Calculated properties

[r2SCAN] amorphous InGaZnO4 of low density (5.24 g/cm³), Ga atom (bonded to 4 O; 2.78 Å from the defect) at an O vacancy (charge +2; the missing O was bonded to 1 In, 1 Ga and 1 Zn; nearest metals In at 2.3 Å, Zn at 2.4 Å, Ga at 2.8 Å, In at 3.1 Å and Ga at 3.4 Å) (remark: not checked against measurements; a learned potential made the glass; without the cell's charged background, about 0.2 eV higher per unit of positive charge; with the core hole its sign may differ): initial-state Ga 1s binding-energy shift (relative to its element's mean in the defect-free film) = 1.02 eV, initial-state Ga 1s binding-energy shift (relative to the same atom without the defect) = 1.04 eV